orthorhombic SrPdPtAl5 [Imm2] by r2SCAN meta-GGA => Fermi-level density of states g(EF) in the presence of SOC 0.30 per eV per atom
La2RuPt3As4 [P-4m2] by r2SCAN meta-GGA => Fermi-level density of states g(EF) in the presence of SOC 0.29 per eV per atom